Calculated properties

Crystal	Space group	System	experiment	Method	Remark	Result
Cr3Pt5	P4/mmm	-	-	r²SCAN+rVV10	-	N(E) within ~0.2 eV of EF 0.917 states/eV per atom; degree of spin polarisation around EF 58.60 %; maximum local spin moment 3.172 μ_B
NpAu2Sn2	I4/mmm	-	-	HSE06	not the ground state	N(E) within ~0.2 eV of EF 0.765 states/eV per atom; degree of spin polarisation around EF 73.36 %; maximum local spin moment 4.107 μ_B
Pb2VO4	I4/mmm	-	-	r2SCAN	-	N(E) within ~0.2 eV of EF 0.228 states/eV per atom; degree of spin polarisation around EF 99.75 %; maximum local spin moment 0.916 μ_B
CaAu5Si2	Immm	+0.5% uniaxial strain along [010]	-	PBEsol	-	N(E) within ~0.2 eV of EF 0.320 states/eV per atom; E(ε) − E(0) 0.227 meV/atom; σ (uniaxial, tension positive) 0.759 GPa
Ag7Sn2	P-3m1	-	-	MS0	-	N(E) within ~0.2 eV of EF 0.233 states/eV per atom
YPd2Zn	Pmma	on the lattice of YNi2Zn	-	r2SCAN	-	N(E) within ~0.2 eV of EF 0.455 states/eV per atom
WSn2S6	C2/m	-1% uniaxial strain along [010]	-	rev-vdW-DF2	-	N(E) within ~0.2 eV of EF 0.544 states/eV per atom; E(ε) − E(0) 0.858 meV/atom; σ (uniaxial, tension positive) -1.009 GPa
CoAg	P2_1/m	-	-	PBEsol+SOC	-	N(E) within ~0.2 eV of EF 0.970 states/eV per atom; maximum local spin moment 1.712 μ_B; maximum absolute local orbital moment 0.125 μ_B
La2FeRu2Ni	C2/m	-	-	r2SCAN	-	N(E) within ~0.2 eV of EF 0.717 states/eV per atom; degree of spin polarisation around EF -25.81 %; maximum local spin moment 2.942 μ_B
ScPd2Sb	Fm-3m	-	-	mBEEF	-	N(E) within ~0.2 eV of EF 0.319 states/eV per atom; Fermi-surface average of vF 5.063 10⁵ m/s
InAl3N3Sb	P3m1	-	-	rev-vdW-DF2	-	N(E) within ~0.2 eV of EF 0.141 states/eV per atom
MnPd4Cu3Ni	Fmm2	-	-	PBEsol	-	N(E) within ~0.2 eV of EF 0.649 states/eV per atom; degree of spin polarisation around EF -6.15 %; maximum local spin moment 3.571 μ_B
Ce2O2Cl5	Cmmm	-0.75% biaxial strain in the (010) plane	-	r²SCAN+D3(BJ)-ATM	doubtful	N(E) within ~0.2 eV of EF 0.703 states/eV per atom
MgRhNiIn	F-43m	-	-	HSE06	-	N(E) within ~0.2 eV of EF 0.381 states/eV per atom; Fermi-surface average of vF 6.865 10⁵ m/s
Ag2Se3	R-3m	-	-	optPBE-vdW	-	N(E) within ~0.2 eV of EF 0.536 states/eV per atom
BaMgCu5P2	P4/mmm	-	-	HSE06	doubtful	N(E) within ~0.2 eV of EF 0.164 states/eV per atom
palladium monotelluride	F-43m	-	-	optB88-vdW	-	N(E) within ~0.2 eV of EF 0.909 states/eV per atom; Hill-averaged shear modulus GH 1.47 GPa; Young's modulus (Voigt–Reuss–Hill average) 4.38 GPa; total energy with respect to the P63/mmc structure 232.0 meV/atom; VRH Poisson's ratio 0.489; speed of sound (longitudinal, polycrystalline) 3.149 km s⁻¹
copper(II) oxide	Cmce	started as Cmce	-	TPSS	-	N(E) within ~0.2 eV of EF 0.751 states/eV per atom
Nb5Co	Cmmm	-	-	PBEsol	-	N(E) within ~0.2 eV of EF 0.942 states/eV per atom
FeGe2	I4/mcm	+1.5% uniaxial strain along [001], other dimensions held	unstrained FeGe2 (I4/mcm): ordered moment 1 μB (for Fe, 4.2 K, approximate)	PBEsol	-	N(E) within ~0.2 eV of EF 0.531 states/eV per atom; degree of spin polarisation around EF -26.51 %; maximum local spin moment 1.185 μ_B; E(ε) − E(0) 2.773 meV/atom; σ (uniaxial, tension positive) 4.252 GPa
NbPd2	Immm	+1.2% biaxial strain in the (001) plane	-	HSE06	-	N(E) within ~0.2 eV of EF 0.486 states/eV per atom; Fermi-surface average of vF 6.643 10⁵ m/s; E(ε) − E(0) 4.999 meV/atom; average in-plane stress (σxx + σyy)/2 (tensile > 0) 4.308 GPa
SrMgPd2Si2	P-3m1	-	-	PBEsol	-	N(E) within ~0.2 eV of EF 0.421 states/eV per atom
Ba3BiAs4	Immm	+2.25% uniaxial strain along [001], other dimensions held	-	rVV10	doubtful	N(E) within ~0.2 eV of EF 0.412 states/eV per atom
VNi7Ge2	I4/mmm	at 4 GPa	-	r2SCAN	-	N(E) within ~0.2 eV of EF 0.425 states/eV per atom
Co4Rh5Zn	P4/mmm	+1% uniaxial strain along [100]	-	PBEsol	-	N(E) within ~0.2 eV of EF 1.517 states/eV per atom; degree of spin polarisation around EF -1.32 %; maximum local spin moment 1.585 μ_B; E(ε) − E(0) 0.901 meV/atom; σ (uniaxial, tension positive) 2.539 GPa
silver difluoride	Immm	-	-	r²SCAN+D3(BJ)	-	N(E) within ~0.2 eV of EF 0.494 states/eV per atom; Fermi-surface average of vF 2.272 10⁵ m/s
Ru5Pt3	C2/m	on the lattice of Fe5Pt3	-	PBEsol	-	N(E) within ~0.2 eV of EF 1.021 states/eV per atom
Co4PtCu	Pmm2	-	-	optB88-vdW	-	N(E) within ~0.2 eV of EF 0.988 states/eV per atom; degree of spin polarisation around EF -64.73 %; maximum local spin moment 1.664 μ_B
L12 Pt3Sn	Pm-3m	+5.4% shear strain between [110] and [001]	-	HISS	-	N(E) within ~0.2 eV of EF 0.224 states/eV per atom; Fermi-surface average of vF 4.072 10⁵ m/s; E(ε) − E(0) 14.16 meV/atom; shearing stress (τ) 5.142 GPa
KNi2Te2	I4/mmm	-	-	PBEsol	-	N(E) within ~0.2 eV of EF 0.951 states/eV per atom; Hill-averaged shear modulus GH 10.91 GPa; Young's modulus (Voigt–Reuss–Hill average) 29.86 GPa; elastic stiffness c11 66.10 GPa; elastic stiffness c12 24.90 GPa; elastic stiffness c13 34.86 GPa
Ni2CuPb	Fm-3m	-	-	LDA	-	N(E) within ~0.2 eV of EF 0.543 states/eV per atom; Fermi-surface average of vF 6.122 10⁵ m/s
Ag5Cu3	P2/m	+0.8% biaxial strain in the (001) plane	-	PBEsol	-	N(E) within ~0.2 eV of EF 0.311 states/eV per atom; E(ε) − E(0) 0.973 meV/atom; average in-plane stress (σxx + σyy)/2 (tensile > 0) 1.189 GPa